{"compound": "inverse spinel Mg2TiO4", "space_group": "Imma", "method": "LDA", "calculated band gap [eV]": 2.62}
{"compound": "Ba2SnTiO6", "space_group": "Fm-3m", "method": "HSE06", "calculated band gap [eV]": 4.57}
{"compound": "CS2", "space_group": "Cmce", "system": "at 4 GPa", "method": "LDA", "calculated band gap [eV]": 1.70}
{"compound": "PtP2O2", "space_group": "R-3m", "method": "HSE06", "calculated band gap [eV]": 0.00}
{"compound": "ScInTe2", "space_group": "P-3m1", "method": "SG4", "calculated band gap [eV]": 0.00}
{"compound": "BeHgGe2P4", "space_group": "Aem2", "method": "HSE06", "calculated band gap [eV]": 1.19}
{"compound": "C12H4P2Se2", "space_group": "P-1", "system": "at 4 GPa", "method": "GLLB-SC", "calculated band gap [eV]": 0.78}
{"compound": "CdZn4Se3Te2", "space_group": "Cm", "method": "HISS", "calculated band gap [eV]": 2.07}
{"compound": "Cs2K2HfSe4", "space_group": "C222", "method": "SCAN", "calculated band gap [eV]": 2.78}
{"compound": "FeCoPt", "space_group": "P63/mmc", "method": "PBEsol+SOC", "calculated band gap [eV]": 0.00}
{"compound": "C18H4F4N4S4", "space_group": "P-1", "method": "HSE06+D3", "calculated band gap [eV]": 2.01}
{"compound": "AgAl2S4", "space_group": "P-42m", "system": "+1.5% biaxial strain in the (001) plane", "method": "HISS", "calculated band gap [eV]": 0.00}
{"compound": "Rb2CsNbO4", "space_group": "I-42m", "method": "GW (G0W0@HSE06)", "calculated band gap [eV]": 5.65}
{"compound": "TiSnPtS6", "space_group": "P3m1", "system": "-0.8% biaxial strain in the (0001) plane", "method": "ωB97X", "calculated band gap [eV]": 5.25}
{"compound": "LiLa2AuO2S2", "space_group": "P-4m2", "method": "GW (G0W0@HSE06)", "calculated band gap [eV]": 2.83}
{"compound": "CrWO4", "space_group": "P-1", "method": "HSE06", "calculated band gap [eV]": 1.12}
{"compound": "Y4Po3Te", "space_group": "Pm-3m", "method": "optB88-vdW", "calculated band gap [eV]": 0.00}
{"compound": "ZrAs2O6F2", "space_group": "P-3m1", "system": "+1.2% uniaxial strain along [0001]", "method": "evGW0@r2SCAN", "calculated band gap [eV]": 7.35}
{"compound": "TaCo5Zn4", "space_group": "P4/mmm", "method": "vdW-DF-cx", "calculated band gap [eV]": 0.00}
{"compound": "ZrNi2Sb", "space_group": "P63/mmc", "method": "r2SCAN+rVV10", "calculated band gap [eV]": 0.00}
{"compound": "Ca2Pd4AgSb3", "space_group": "P-4m2", "method": "HISS+SOC", "calculated band gap [eV]": 0.00}
{"compound": "BeO", "space_group": "Fm-3m", "method": "LAK", "calculated band gap [eV]": 9.78, "observed": "BeO (wurtzite, P63mc): band gap = 10.59 eV"}
{"compound": "GeSc4Se7", "space_group": "P-3m1", "system": "+1.5% uniaxial strain along [11-20]", "method": "MGGAC", "calculated band gap [eV]": 1.48}
{"compound": "Pd6SbTe2", "space_group": "I4mm", "method": "PBEsol+DMFT", "calculated band gap [eV]": 0.00}